Computed values

According to PBEsol ΔSCF on r2SCAN+rVV10 geometries, a surface Rh atom (bonded to 9 Rh, and to C of the adsorbate; 0.1 Å above the adsorbate-free surface's top heavy atom; one of 2 alike) beside reacted thiophene (rearranged) on bare Rh(111) (coverage 1.01 per nm²) (remark: its lab check passed, but had no case like this; other products may be lower) has a core-level Rh 3d5/2 binding energy (from the Fermi level, calibrated to one measured line) of 307.02 eV and a core-level Rh 3d5/2 binding-energy shift (relative to the substrate's own line) of -0.19 eV.